DFT results

Crystal	Symmetry	System	Method	Remark	Result
InScN2	P3m1	-	r²SCAN	-	minimum optical phonon frequency ω_min at the Γ point (imaginary modes negative) 80.03 cm⁻¹; direction-averaged optical dielectric constant 6.532
WMoN2	P3m1, no. 156	+2.25% uniaxial strain along [0001], other dimensions held	MACE-MPA-0 (machine-learned potential)	-	minimum optical phonon frequency ω_min at the Γ point (imaginary modes negative) 83.50 cm⁻¹
AlPt3	Pm-3m, no. 221	on the lattice of FePt3	SevenNet-0 (machine-learned potential)	-	minimum optical phonon frequency ω_min at the Γ point (imaginary modes negative) 77.47 cm⁻¹
Pd6GeSi2	P-6, no. 174	-	MACE-MPA-0 (machine-learned potential)	-	minimum optical phonon frequency ω_min at the Γ point (imaginary modes negative) 55.75 cm⁻¹
GeBi2Te4	R-3m, no. 166	-1% biaxial strain in the (0001) plane	GFN1-xTB (tight binding)	-	minimum optical phonon frequency ω_min at the Γ point (imaginary modes negative) -146.8 cm⁻¹
BaCaSn2O6	P4/mmm, no. 123	-	GGA-PBEsol	-	minimum optical phonon frequency ω_min at the Γ point (imaginary modes negative) -128.7 cm⁻¹; direction-averaged optical dielectric constant 4.556; n_∞ (orientational average) 2.134; refractive index difference n_e − n_o -0.003
CsCl-type YRh	-	-2.25% uniaxial strain along [001], other dimensions held	PET-OMAD-S (machine-learned potential)	-	minimum optical phonon frequency ω_min at the Γ point (imaginary modes negative) 153.7 cm⁻¹
SnS	P4/nmm, no. 129	-	r2SCAN+rVV10	-	minimum optical phonon frequency ω_min at the Γ point (imaginary modes negative) 64.20 cm⁻¹
In2AlN3	P-3m1, no. 164	at 2 GPa	GGA-PBE	-	minimum optical phonon frequency ω_min at the Γ point (imaginary modes negative) 111.1 cm⁻¹
fergusonite YNbO4	-	+2.25% uniaxial strain along [001]	GGA-PBEsol	-	minimum optical phonon frequency ω_min at the Γ point (imaginary modes negative) 124.8 cm⁻¹; direction-averaged optical dielectric constant 4.897; n_∞ (orientational average) 2.213
GeSSe	P3m1, no. 156	-	rev-vdW-DF2	-	minimum optical phonon frequency ω_min at the Γ point (imaginary modes negative) 133.0 cm⁻¹
Li2TeO3	Cc	-	LDA	-	minimum optical phonon frequency ω_min at the Γ point (imaginary modes negative) 68.35 cm⁻¹; direction-averaged optical dielectric constant 4.091; n_∞ (orientational average) 2.023
Ta3NbIr8	P3m1, no. 156	-	PET-OMat-S (machine-learned potential)	-	minimum optical phonon frequency ω_min at the Γ point (imaginary modes negative) -87.69 cm⁻¹
BiSbO4	Cmmm, no. 65	-	GGA-PBE	-	minimum optical phonon frequency ω_min at the Γ point (imaginary modes negative) 73.80 cm⁻¹; direction-averaged optical dielectric constant 6.442
SnGe2SiO8	Cmmm, no. 65	-1% uniaxial strain along [100]	GGA-PBEsol	-	minimum optical phonon frequency ω_min at the Γ point (imaginary modes negative) 145.8 cm⁻¹; direction-averaged optical dielectric constant 4.223; n_∞ (orientational average) 2.055
NaAg2	Fd-3m	-	MACE-MPA-0 (machine-learned potential)	-	minimum optical phonon frequency ω_min at the Γ point (imaginary modes negative) 56.57 cm⁻¹
LiAsO3	R3m, no. 160	-	SevenNet-l3i5+D3(BJ) (machine-learned potential)	doubtful: it relaxed to a cell whose proportions differ from the given one's by over 8%	minimum optical phonon frequency ω_min at the Γ point (imaginary modes negative) -51.35 cm⁻¹
RuCo7	Cmm2	-	PET-OMat-S (machine-learned potential)	-	minimum optical phonon frequency ω_min at the Γ point (imaginary modes negative) 128.7 cm⁻¹
ZnSnO3	R3m, no. 160	-	LDA	-	minimum optical phonon frequency ω_min at the Γ point (imaginary modes negative) 121.2 cm⁻¹
InAlPAs	R3m, no. 160	+4.5% shear strain between [1-100] and [0001]	MACE-MPA-0 (machine-learned potential)	-	minimum optical phonon frequency ω_min at the Γ point (imaginary modes negative) 77.72 cm⁻¹
Ga4P3Sb	Cm, no. 8	-	GFN1-xTB (tight binding)	-	minimum optical phonon frequency ω_min at the Γ point (imaginary modes negative) 41.18 cm⁻¹
Pb2STe	P3m1, no. 156	-	LDA	-	minimum optical phonon frequency ω_min at the Γ point (imaginary modes negative) 32.88 cm⁻¹
InGaSbAs	R3m	-	SevenNet-0 (machine-learned potential)	-	minimum optical phonon frequency ω_min at the Γ point (imaginary modes negative) 50.76 cm⁻¹
Zn2SSe	P3m1, no. 156	+2% biaxial strain in the (0001) plane, other dimensions held	SevenNet-0 (machine-learned potential)	-	minimum optical phonon frequency ω_min at the Γ point (imaginary modes negative) 68.05 cm⁻¹